At the HISS level, the C_Si defect near the polar-face SiO2/4H-SiC interface (in 4H-SiC, 6.4 Å from C-face SiO2/4H-SiC(000-1) interface 2, site coordinated by 4 C) (remark: one site in one model; shallow levels aren't counted) shows a lowest-energy charge state throughout the 4H-SiC gap of 0.00 e.